DFT results

gaseous InH3, name: indium trihydride / binary-encounter-Bethe (BEB) theory on Hartree-Fock orbitals with an ωB97M-V threshold (remark: not checked against measurements) / total electron-impact ionization cross section at 100 eV 5.33 Å² / total electron-impact ionization cross section at 200 eV 4.27 Å² / total electron-impact ionization cross section at 500 eV 2.61 Å² / total electron-impact ionization cross section at 1000 eV 1.62 Å²
hydroxylated (0001) surface of α-quartz SiO2 with 9.7 geminal Si-OH groups per nm², etch step (*O)2SiF(OH) + HF(g) → (*O)2SiF2 + H2O(g) (HF replacing OH), 1.44 nm² cell / HSE06-D3(BJ)//r2SCAN+rVV10 with a ωB97M-V cluster correction (remark: not checked against measurements) / adsorption energy before reaction (negative if bound) -0.49 eV / reaction energy (from the separated reactants to the separated products) 0.11 eV / reaction energy (from the separated reactants to the adsorbed products, before desorption) -0.14 eV / desorption energy of the gaseous product 0.25 eV
single W atom on free-standing graphene with a V4 pore formed by removing a C atom together with its three nearest neighbours, 6 rim atoms each capped by one H, where it lands / r2SCAN+rVV10 / Bader charge of W 0.85 e / Hirshfeld moment of W 2.80 μB / net spin moment 4 μB / shortest W-C distance 2.09 Å
reaction Ru(tmm)(CO)3* → Ru(CO)3* + tmm* on Ru(0001) precovered with 3.8 NH per nm², 1.59 nm² cell, tmm: trimethylenemethane / optB88-vdW//rev-vdW-DF2 (remark: the same calculation in rev-vdW-DF2 missed its lab check on clean surfaces' barriers; the barrier may be too high, as the path starts above the reactants' lowest state; DFT didn't follow the whole path; the clean surface's value is doubtful) / energy of the transition state less that on the clean surface, both relative to the gas 0.89 eV
HF2⁻ attack on a Si(OSiH3)2F-OSiH3 cluster representing SiO2 with Si–O bond rupture in aqueous medium, 3 further explicit waters, etchant at 1 mol/L, associative path / PBE0-D3(BJ)/SMD//B3LYP-D4 (remark: this method missed its lab check) / Gibbs energy of the product complex relative to the separated reactants (25 °C) 13.7 kJ/mol
gaseous Zn(OH)(dmap), name: (1-dimethylamino-2-propoxo)(hydroxo)zinc / r2SCAN-D4//ωB97X-D3(BJ) (remark: not checked against measurements; the ion is at best metastable; a dipole-bound anion wouldn't show in this basis) / adiabatic electron affinity -0.06 eV
In-Ga-Zn oxide (amorphous, 4:1:1 metal atomic ratio), H atom (neighbours Zn at 1.81 Å (which has 4 O); nearest O at 1.86 and 2.51 Å) with the most spin in its sphere at interstitial H (charge 0; as H on metal; nearest metals Zn at 1.8 Å, Zn at 2.3 Å, Zn at 2.3 Å, Ga at 2.3 Å and Ga at 2.5 Å) / HSE06 on r2SCAN geometries (remark: a learned potential made the glass; the structure isn't a minimum in HSE06; this form is never the stable one in HSE06) / net s spin on the atom (in its PAW sphere) 0.250 electrons
the gas-phase dissociative electron attachment e⁻ + TaH2F3 → TaH2F2 + F⁻ / B2GP-PLYP-D3(BJ)//ωB97X-D3(BJ) (remark: not checked against measurements) / thermochemical threshold energy at 0 K 2.45 eV
unsupported 8-cation-layer (011) slab cleaved from ferroelectric o-HfO2 (Pca21), polar axis c, 1×2 cell, with 3 × (F⁻ added on the positive face and O replaced by F on the negative face) per 74 Å² cell / PBEsol on r2SCAN+rVV10 geometries (remark: not checked against measurements; includes the effect of the field from its faces' net charge; it may have no barrier to the lower form; only metastable) / excess energy per surface area (mean of both faces, relative to the crystal and free HF and H2O at 0 K) 0.741 J/m² / energy relative to the bulk monoclinic (P21/c) phase and free HF and H2O at 0 K 274.7 meV per cation
4H-SiC (space group P63mc), Be on C's site, on the quasi-cubic site of C, net spin 3 μB at charge +1 and 2 μB at charge 0 / HSE06 (remark: one charge is never the lowest (negative U); the same atoms are lower as another defect; the spin is unsure; from an extrapolated curve; such barriers missed their lab check, and real ones can be far lower) / classical capture barrier from the configuration-coordinate curves (electron capture at charge +1) 1.46 eV
a-GaZnO (Ga:Zn = 2:1), Zn atom (neighbours O at 1.90, 1.90 and 1.94 Å; nearest metal Zn at 2.97 Å; 2.58 Å from the defect) at an O vacancy (charge +2; the missing O was bonded to 2 Ga and 1 Zn; nearest metals Zn at 2.6 Å, Ga at 2.9 Å, Ga at 3.0 Å, Ga at 3.1 Å and Ga at 3.2 Å) / r2SCAN (remark: such values missed their lab check; a learned potential made the glass) / quadrupole coupling C_Q of ⁶⁷Zn 46.8 MHz / field-gradient asymmetry η 0.09
Si (space group Fd-3m), Bi on Si's site at the 30° Shockley partial, Burgers vector 1/6⟨112⟩, line along ⟨110⟩, glide plane (111), core structure: glide set, with its core atoms paired along the line, one defect per 15.4 Å of line / HSE06 on r2SCAN geometries (remark: not checked against measurements) / most stable charge state (at the core, Fermi level at mid-gap) 1 e / most stable charge state (in the bulk, Fermi level at mid-gap) 1 e / transition level above the bulk valence band (+1/0, at the core) 0.95 eV
amorphous SiO2 containing one OH for every six silicon atoms (simulated as Si36O75H6), one Kr atom, at one cell's lowest site, centred 3 Å from the nearest atom of the undisturbed glass, closest contact Kr to O 3.15 Å / r2SCAN+rVV10 (remark: not checked against measurements; the glass is a bond-switching model) / solution energy (from the free gas, negative if bound) -0.24 eV / zero-point correction to the solution energy 0.01 eV
a Si dangling bond (backed by two Si and one O) near the interface of Al2O3 on Si(001), 0.6 Å into the Si from interface 2, the lower (001) face of Si against Al2O3, total charge 0, reaction: Si-H → bare Si + H in a nearby bond / r2SCAN (remark: one path at one site in one model; only H's modes are counted; the same calculation in HSE06 missed its lab check) / zero-point correction to the forward barrier (with hydrogen) -0.066 eV / zero-point correction to the forward barrier (with deuterium) -0.047 eV / zero-point correction to the reverse barrier (with hydrogen) -0.052 eV / zero-point correction to the reverse barrier (with deuterium) -0.037 eV / zero-point correction to the reaction energy (with hydrogen) -0.014 eV / zero-point correction to the reaction energy (with deuterium) -0.010 eV
oxygen-deficient Mg-doped rutile TiO2 (1 Ti-site Mg and 1 O vacancy in 8 f.u.), lowest arrangement found, (110) film clamped to the lattice of IrO2, space group P1, the ideal rutile cell's axes a ≤ b, single domain at 0 K and fixed strain / LDA (remark: the same calculation in r2SCAN+rVV10 missed its lab check; functionals disagree on whether it's polar; for one orientation of the dopants; the cell is polar, so this may be a frozen ferroelectric's response; undoped rutile TiO2 comes out much too soft) / mean static permittivity 70.3 / static permittivity normal to the film 62.5 / static permittivity along a 63.5 / static permittivity along b 65.2 / static permittivity along c 82.1
ZrAl3-type Pd3Tl, r2SCAN structure / HSE06 / product ρλ of resistivity and mean free path (constant mean free path, along a) 34.5 ×10⁻¹⁶ Ω m² / product ρλ of resistivity and mean free path (constant mean free path, along c) 37.3 ×10⁻¹⁶ Ω m² / product ρλ of resistivity and mean free path (constant mean free path, from the conductivity's mean over directions) 35.4 ×10⁻¹⁶ Ω m²